Simulation summary

Formula & Symmetry & Functional & Result & measured \\
\hline
triclinic Sc3In3(NO3)2F16 & P-1 & HSE & calculated least direct gap 5.71 eV & - \\
hexagonal WAlCN & P6_3mc & HSE & calculated least direct gap 1.89 eV & - \\
CaMgTe2 & R-3m & r2SCANh & calculated least direct gap 3.58 eV; density 4.54 g/cm³; energy above competing phases 53 meV/atom & - \\
SiSe3 & Cc & r2SCAN+rVV10 & calculated least direct gap 1.89 eV & - \\
orthorhombic rhodium tungsten oxide Rh2WO6 & Pnma & r2SCANh & calculated least direct gap 2.08 eV; calculated band gap with spin-orbit coupling 1.85 eV; density 7.66 g/cm³; energy above competing phases 74 meV/atom & - \\
high-temperature La2WO6 & - & HSE & calculated least direct gap 4.41 eV; density 6.86 g/cm³; energy above competing phases 7 meV/atom & - \\
Ca4HfSi4O14·5H2O & P1 & HSE & calculated least direct gap 5.72 eV & - \\
Tl(NO3)3 & R-3c & HSE & calculated least direct gap 3.01 eV; density 2.68 g/cm³; energy above competing phases 7 meV/atom & - \\
hexagonal tungsten oxide WO3 & P6_3cm & HSEsol & calculated least direct gap 3.31 eV; calculated band gap with spin-orbit coupling 3.18 eV; density 6.53 g/cm³; energy above competing phases 7 meV/atom & WO3 (P21/c): smallest direct gap = 3.5 eV (direct optical gap, photoelectrochemical), band gap = 2.7 eV (indirect), density = 7.16 g/cm³ (specific gravity) \\
tetragonal silver mercury fluoride AgHgF2 & I4/mmm & HSE & calculated least direct gap 2.35 eV & - \\
orthorhombic aluminum niobium oxide AlNbO4 & Pbcn & HSE & calculated least direct gap 4.35 eV & - \\
monoclinic Zn3Fe2GeS8 & Pc & HSE & calculated least direct gap 2.42 eV & - \\